Compound; Symmetry; Case; Method; Remark; Result
intermetallic CoPt₂Al₄; R-3m; (0001)-oriented surface, 13.5 Å film; LDA; -; E_surf 1.5 J m-2
NaLi2AcP2; P-3m1; -; MS1; -; formation energy per atom -1.0 eV per atom
intermetallic Ca₃LaAl₈; R3m; -; GGA-PBEsol; -; "elastic modulus C33 120.8 GPa; elastic modulus C44 43.83 GPa; ν (Hill average) 0.219"
intermetallic LaPtNi₂; C2/m; neutral La vacancy (VLa) (16-fold site), 36-atom cell, from the pure elements; r²SCAN; -; defect formation energy 1.9 eV
strontium molybdenum nickel phosphide (SrMoNiP₂); I-4m2; -; HISS; -; density of states within about 0.4 eV of the Fermi energy 0.334 states/eV per atom
V2Si2O7; Fd-3m; N substituting for O (next to 2 Si), 1 in 28; GGA-PBEsol; -; substitution energy E_sub 2.8 eV
NbV2C; Cmcm; -; optB88-vdW; doubtful: it includes the strain energy of another functional's geometry; formation energy per atom -0.4 eV per atom
strontium cobalt ruthenium oxide (Sr₃CoRuO₆); R-3c; substitutional Fe impurity at the Ru site (FeRu), 1 in 4; GGA-PBEsol; doubtful: the moment doesn't fit the electron count, so bands are partly filled on this k-mesh; "net spin magnetisation per cell 16.57 μ_B; largest on-site spin moment 2.574 μ_B"
lanthanum gallium selenide (La₅GaSe₄); I4/m; (100)-oriented surface, 19.2 Å film; HSE; -; work function φ 2.5 eV
hafnium zirconium tin sulfide (Hf₂ZrSn₂S₁₀); Cm; neutral Zr on the Sn site (ZrSn) (site 2 of 2), 30-atom cell; HSE06+D3(BJ); -; "theoretical largest energy gap near the Fermi level 1.281 eV; theoretical ε(lowest unoccupied) − ε(highest occupied) 1.281 eV"
lutetium indium oxide (LuInO₃); Pnma; (001)-oriented surface, 10.8 Å film; HISS+SOC; -; electron affinity (EA) 3.4 eV
barium copper silver oxide (Ba₄CuAgO₈); Cmmm; -; r²SCAN; -; "volumetric mass density 6.508 g/cm3; average nearest-neighbor distance 2.181 Å; a-axis length 5.766 Å; b-axis length 13.01 Å; c lattice constant 5.773 Å; average bond length from Cu to its 6 closest atoms 1.962 Å"